Simulation summary

We ran WC on antiperovskite Sc3InN (Pm-3m) and found that its density of states within about 0.2 eV of the Fermi energy is 0.478 states/eV per atom.